Computed values

r2SCAN gives LaPd2Al3 (P6/mmm) a density of states within about 0.2 eV of the Fermi level of 0.442 states/eV per atom, a shear modulus (Hill average) of 58.17 GPa, a Young's modulus (Hill average) of 149.0 GPa, an elastic constant C11 of 180.8 GPa, an elastic constant C12 of 66.57 GPa and an elastic constant C13 of 80.19 GPa. r²SCAN+SOC gives ordered Hg0.5Zn0.5GeBi2 (I-4) a density of states within about 0.2 eV of the Fermi level of 0.137 states/eV per atom. r²SCAN+rVV10 gives LaMgNi2Ga2 (P-3m1) a density of states within about 0.2 eV of the Fermi level of 0.565 states/eV per atom. PBEsol gives Sc2Au3Zn (P-3m1) a density of states within about 0.2 eV of the Fermi level of 0.568 states/eV per atom, a Drude plasma energy (mean over directions) of 5.458 eV, a Drude plasma energy (in the basal plane) of 5.367 eV, a Drude plasma energy (along c) of 5.635 eV, a resistivity times mean free path, ρλ (mean over directions) of 10.17 10⁻¹⁶ Ω m² and a resistivity times mean free path, ρλ (in the basal plane) of 10.40 10⁻¹⁶ Ω m². r²SCAN+SOC predicts that Cr3Si-type V3Pt (-1.5% uniaxial strain parallel to [110]) has a density of states within about 0.2 eV of the Fermi level of 1.299 states/eV per atom, an energy relative to the unstrained cell of 2.585 meV/atom and a uniaxial stress, positive in tension of -4.149 GPa. r²SCAN+rVV10 gives TaIrCo4 (F-43m) a density of states within about 0.2 eV of the Fermi level of 0.940 states/eV per atom, a spin polarisation near the Fermi level of -57.33 % and a largest spin moment on one atom of 1.918 μB. r2SCAN gives Ta2MoIr (Fm-3m) a density of states within about 0.2 eV of the Fermi level of 0.667 states/eV per atom and a mean Fermi velocity of 4.349 10⁵ m/s. PBEsol gives Ga2SbTe4 (I4/m) a density of states within about 0.2 eV of the Fermi level of 0.676 states/eV per atom, a shear modulus (Hill average) of 13.02 GPa, a Young's modulus (Hill average) of 32.66 GPa, an elastic constant C11 of 43.74 GPa, an elastic constant C12 of 7.29 GPa and an elastic constant C13 of 9.58 GPa. rev-vdW-DF2 gives Lu2NiZn (Amm2) a density of states within about 0.2 eV of the Fermi level of 0.775 states/eV per atom and a mean Fermi velocity of 3.277 10⁵ m/s. rev-vdW-DF2 predicts that RuRhInSn (F-43m) has a density of states within about 0.2 eV of the Fermi level of 0.564 states/eV per atom, a mean Fermi velocity of 3.472 10⁵ m/s, a shear modulus (Hill average) of 50.84 GPa, a Young's modulus (Hill average) of 138.7 GPa, an elastic constant C11 of 220.7 GPa and an elastic constant C12 of 144.3 GPa. r²SCAN+SOC predicts that BaPtTlSn2 (Imm2) has a density of states within about 0.2 eV of the Fermi level of 0.422 states/eV per atom. HSE06 gives MoAl (Pmma) a density of states within about 0.2 eV of the Fermi level of 0.475 states/eV per atom and a mean Fermi velocity of 5.471 10⁵ m/s. r2SCAN gives ReRh2 (Immm) a density of states within about 0.2 eV of the Fermi level of 0.827 states/eV per atom, a mean Fermi velocity of 4.814 10⁵ m/s, a Drude plasma energy (mean over directions) of 7.010 eV and a resistivity times mean free path, ρλ (mean over directions) of 6.586 10⁻¹⁶ Ω m². vdW-DF2 predicts that MgLaPt2Zn2 (P-3m1) has a density of states within about 0.2 eV of the Fermi level of 0.421 states/eV per atom, a shear modulus (Hill average) of 21.35 GPa, a Young's modulus (Hill average) of 58.66 GPa, an elastic constant C11 of 120.3 GPa, an elastic constant C12 of 90.11 GPa and an elastic constant C13 of 46.94 GPa. PBEsol gives TaGeSi (C2/m) a density of states within about 0.2 eV of the Fermi level of 0.271 states/eV per atom and a resistivity times mean free path, ρλ (mean over directions) of 13.41 10⁻¹⁶ Ω m². rVV10 predicts that VSnS2Se2 (P-3m1) has a density of states within about 0.2 eV of the Fermi level of 0.320 states/eV per atom, a spin polarisation near the Fermi level of 80.60 % and a largest spin moment on one atom of 1.211 μB. LDA predicts that Pd3TeS3Se2 (Cm) has a density of states within about 0.2 eV of the Fermi level of 0.413 states/eV per atom. PBEsol+SOC gives BaZn3Si (R3m) a density of states within about 0.2 eV of the Fermi level of 0.471 states/eV per atom. optB88-vdW predicts that NiSi2 (Fm-3m) has a density of states within about 0.2 eV of the Fermi level of 0.306 states/eV per atom and a mean Fermi velocity of 7.114 10⁵ m/s. LAK predicts that CoNi3Cu2 (P3m1) has a density of states within about 0.2 eV of the Fermi level of 0.799 states/eV per atom, a spin polarisation near the Fermi level of -66.97 % and a largest spin moment on one atom of 1.991 μB. OFR2 gives NbCrN (P4/nmm) (-2% uniaxial strain parallel to [001]) a density of states within about 0.2 eV of the Fermi level of 0.387 states/eV per atom, an energy relative to the unstrained cell of 7.319 meV/atom and a uniaxial stress, positive in tension of -10.48 GPa. PBEsol gives SrZn2GaSi (I4mm) a density of states within about 0.2 eV of the Fermi level of 0.238 states/eV per atom, a shear modulus (Hill average) of 50.19 GPa, a Young's modulus (Hill average) of 120.8 GPa, an elastic constant C11 of 126.8 GPa, an elastic constant C12 of 28.09 GPa and an elastic constant C13 of 42.22 GPa. GAM predicts that HfTaAu (P4/nmm) has a density of states within about 0.2 eV of the Fermi level of 0.855 states/eV per atom. HSEsol gives CaLaPdZn2 (Imm2) a density of states within about 0.2 eV of the Fermi level of 0.587 states/eV per atom, a shear modulus (Hill average) of 21.59 GPa, a Young's modulus (Hill average) of 57.73 GPa, a Poisson's ratio (Hill average) of 0.337, a longitudinal speed of sound in a polycrystal of 3.755 km/s and a transverse speed of sound in a polycrystal of 1.862 km/s. WC gives Co2GaAl (P4/mmm) a density of states within about 0.2 eV of the Fermi level of 0.587 states/eV per atom and a mean Fermi velocity of 2.471 10⁵ m/s. LDA gives VTiSiC3 (P3m1) (pressure: 1.5 GPa) a density of states within about 0.2 eV of the Fermi level of 0.439 states/eV per atom. r2SCAN gives Ge2Sn5C (Pmm2) a density of states within about 0.2 eV of the Fermi level of 0.217 states/eV per atom. PBEsol gives BaPd2Au4 (I4/mmm) a density of states within about 0.2 eV of the Fermi level of 0.381 states/eV per atom, a shear modulus (Hill average) of 35.87 GPa, a Young's modulus (Hill average) of 97.83 GPa, an elastic constant C11 of 159.3 GPa, an elastic constant C12 of 121.5 GPa and an elastic constant C13 of 80.03 GPa. SCAN+rVV10 predicts that WNbS2Se2 (R3m) has a density of states within about 0.2 eV of the Fermi level of 0.455 states/eV per atom. WC predicts that Zn2RuGa3 (R-3m) has a density of states within about 0.2 eV of the Fermi level of 0.247 states/eV per atom. r²SCAN-L gives Sr2Au3Ge (R-3m) a density of states within about 0.2 eV of the Fermi level of 0.417 states/eV per atom. HSE06 predicts that LaCo2Ge2 (I4/mmm) has a density of states within about 0.2 eV of the Fermi level of 0.267 states/eV per atom.